Calculated properties

| Compound | Symmetry | System | Theory | Remark | Result |
|---|---|---|---|---|---|
| a single Ti adatom at a B step (with a triangular microfacet) of Hf(0001) | - | - | transition-state theory on r2SCAN+rVV10 with PBEsol's prefactor | this method missed its lab check on barriers; functionals disagree on its spin; the slab's magnetism may be an artefact; the prefactor is assumed, and may be tenfold off | rate constant k(25 °C) per path for descent of the step by the exchange mechanism 8900 s⁻¹; rate constant k(100 °C) per path for descent of the step by the exchange mechanism 430000 s⁻¹; rate constant k(250 °C) per path for descent of the step by the exchange mechanism 3.7e+07 s⁻¹; rate constant k(400 °C) per path for descent of the step by the exchange mechanism 4.3e+08 s⁻¹ |
| gas-phase abstraction Mo(PhEt)2 + CH3 → Mo(cyclo[C(CH2CH2)CHCHCHCHCH])(PhEt) + CH4 | - | PhEt: ethylbenzene | PBE0-D3(BJ)//ωB97X-D3(BJ) | the same calculation in ωB97M-V missed its lab check on activation energies | enthalpic barrier at 298 K from infinitely separated reactants along the doublet reaction path 38.5 kJ mol⁻¹ |
| HfZrO4 | Pc | Ga on Hf's site next to a vacancy of O, on the O site with 2 Hf + 1 Zr neighbours at a mean 2.11 Å, net spin 0 μB at charge -1 and 1 μB at charge -2 | HSE06 | from an extrapolated curve; such values missed their lab check | lattice relaxation energy in charge state -2, starting from the relaxed structure of charge state -1 0.84 eV; dimensionless Huang–Rhys coupling constant S for the defect relaxing in charge state -2 from its charge -1 geometry 35 |
| Zr–CH$_{3}$CH(CH$_{2}$)CH$_{3}$ bond cleavage in Zr(CH$_{3}$CH(CH$_{2}$)CH$_{3}$)I3* to ZrI$_{3}$* + CH$_{3}$CH(CH$_{2}$)CH$_{3}$* on the Al-terminated (110) surface of D023-ZrAl$_{3}$ | - | - | harmonic transition-state theory on r2SCAN+rVV10//rev-vdW-DF2 | the same calculation in rev-vdW-DF2 missed its lab check on barriers; close to its periodic image, so may depend on the cell's size | log10 of the rate constant of the forward reaction in s⁻¹ at 200 °C 5.5; log10 of the rate constant of the forward reaction in s⁻¹ at 300 °C 6.8; log10 of the rate constant of the forward reaction in s⁻¹ at 400 °C 7.7; log10 of the reverse rate coefficient in s⁻¹ per surface site at 300 °C, for unit coverages of the reacting species 7.5 |
| 3C-carborundum | - | Cr dopant on a Si site, 3C polytype, charge +1, spin 1/2, about D2d symmetry, nucleus: C with 4 Si at 1.88 to 1.90 Å, 4.74 Å from the atom with the most spin, mean of 4 alike | PBEsol on HSE06 geometries | - | isotropic HFCC for ¹³C -0.45 MHz; dipolar ¹³C hyperfine coupling constant T (A∥ = a$_{iso}$ + 2T) -0.35 MHz; Voronoi spin population of the atom -0.005 electrons |
| RP-type layered perovskite Ba$_{4}$Ti$_{3}$O$_{10}$ | - | (001) thin film, biaxial strain ε = +2%, Fmm2 symmetry | r2SCAN+rVV10 | not checked against measurements | deformation energy vs. the unstressed lattice 94.4 meV per formula unit; average in-plane stress (tensile positive) 2.9 GPa |
| gaseous Ga(NEtMe)3 | - | name: tris(ethylmethylamido)gallium | G0W0@ωB97X-D3(BJ)//ωB97X-D3(BJ) | - | binding energy of occupied level 1 counted down from the HOMO, degenerate levels counted once 7.8 eV |
| hydroxylated monoclinic HfO2(-111), with 2.3 terminal OH and 2.3 bridging OH per nm² | - | reaction O-H* + SiH3Me → O-SiH2Me* + H2 (first ligand exchange), 1.31 nm² cell | transition-state theory on RPBE//r2SCAN+rVV10 | r2SCAN+rVV10 missed its lab check on barriers | log_10 r for barrier crossing from the gas phase (r in s⁻¹ per unoccupied site, p = 1 Torr, T = 100 °C) -12.7; log_10 r for barrier crossing from the gas phase (r in s⁻¹ per unoccupied site, p = 1 Torr, T = 200 °C) -9.7; log_10 r for barrier crossing from the gas phase (r in s⁻¹ per unoccupied site, p = 1 Torr, T = 300 °C) -7.7; log_10 r for barrier crossing from the gas phase (r in s⁻¹ per unoccupied site, p = 1 Torr, T = 400 °C) -6.2 |
| niobium disilicide | P6$_{2}$22 | Pt diffusion via vacancies, substitutional on the Nb site, paired with V_Nb | optB86b-vdW on r2SCAN geometries | the same calculation in r2SCAN missed its lab check; an upper bound | activation energy for diffusion with a frozen-in vacancy concentration 4.37 eV |
| amorphous Ga-Zn oxide (Ga:Zn = 1:1) | - | Zn atom (neighbours O at 1.91, 1.94, 1.98 and 2.14 Å; nearest metal Ga at 2.76 Å; 2.2 Å from the defect) at interstitial H (charge +1; as a hydroxyl; nearest metals Zn at 2.2 Å, Zn at 2.5 Å, Ga at 2.7 Å, Zn at 2.7 Å and Ga at 2.8 Å) | r²SCAN | not checked against measurements; a learned potential made the glass; includes a lasting rearrangement of the glass; without the cell's charged background, about 0.2 eV higher per unit of positive charge; with the core hole its sign may differ | initial-state Zn 1s core-level binding energy shift relative to the Zn average in the defect-free film 0.23 eV; initial-state contribution to the Zn 1s binding energy shift, referenced to the same atom with no defect present -0.46 eV |
| adsorbate-free AlN(10$\bar{1}$0) | - | etch step *AlCl2 + Cl2(g) → *AlCl2-Cl + Cl (on 1 Al and 1 N), where Cl is shared with Al (Cl2 splitting its Cl-Cl bond; once the site has reacted with 2 Cl2), 0.93 nm² supercell | ωB97M-V//r2SCAN+rVV10 | not checked against measurements; a barrierless path may exist; a higher saddle may lie on the way; a lower path may exist; the saddle covers only a later part of the step | reaction barrier with respect to the path's starting point 0.13 eV; TS energy relative to separated reactants -3.20 eV |
| CH2 adsorbed on Al-terminated γ-TiAl(110) precovered with 10.2 CH3 per nm² | - | 1.37 nm² cell | rev-vdW-DF2 | the surface itself rearranges; the layer rearranges into a lower form than its reference; the layer has a lower arrangement that the search missed; may include a further rebuilding of the surface | net QTAIM charge on the adsorbate -1.50 e; work function shift upon adsorption -0.03 eV; wavenumber of the stiffest harmonic adsorbate mode 2984 cm-1 |
| subsurface interstitial N under the Al-terminated NiAl(100) surface | - | 1.5 N atoms/nm², most stable site up to 2.15 Å deep | r2SCAN+rVV10 on rescaled rev-vdW-DF2 geometries | the same calculation in rev-vdW-DF2 missed its lab check on pure metals; the clean slab may be magnetic | reaction energy ΔE for NH$_{3}$(g) → absorbed N + 3/2 H$_{2}$(g) (ΔE < 0 exothermic) 1.81 eV |
| diamond cubic elemental silicon | - | Se at a substitutional site complexed with N in an interstitial position, lowest-energy configuration for each charge state | r²SCAN | - | relaxation volume for q = +1, E$_{F}$ at the VBM 15.2 Å^3; relaxation volume in charge state +1 with the Fermi level at the conduction band minimum 12.4 Å^3; (dE_f/dε_∥)_min over orientations, (001) biaxial strain, tension positive, q = +1, E$_{F}$ = E$_{VBM}$ -152 meV/%; largest (most positive) strain derivative of the formation energy among defect orientations, (001) biaxial tension, charge state +1, Fermi level at the valence band maximum -45 meV/%; lowest slope of formation energy vs. tensile strain among defect orientations, uniaxial stress along [110], charge +1, Fermi level at the valence band maximum -136 meV/%; max. dE_f/dε over orientations (uniaxial stress ∥ [110], tensile ε > 0, q = +1, E$_{F}$ = E$_{VBM}$) 9 meV/% |
| hydroxylated monoclinic ZrO2(-111), with 4.5 bridging OH per nm² | - | surface Zr atom (bonded to 6 O, and to O of the adsorbate; 1.2 Å below the adsorbate-free surface's top heavy atom) beside intact adsorbed Hf(MeCp)2Me(OMe), coverage 0.75 per nm² | HSE06 ΔSCF on r2SCAN+rVV10 geometries | its lab check passed, but had no case like this; its calibration, in a metal, may not carry over; less sure for a transition metal in a compound | Zr 3d5/2 core ionization energy (relative to the vacuum level of the surface with no adsorbate, calibrated using one experimental peak) 186.49 eV |
| HCOOH* → CHOH* + O* on Ru(0001) precovered with 2.9 CH$_{2}$CHCH$_{2}$/nm² | - | supercell area of 1.02 nm² | r2SCAN+rVV10//rev-vdW-DF2 | the same calculation in rev-vdW-DF2 missed its lab check on clean surfaces' barriers; any barrier to entering the layer is left out | apparent activation energy relative to the gas-phase reactant -0.27 eV |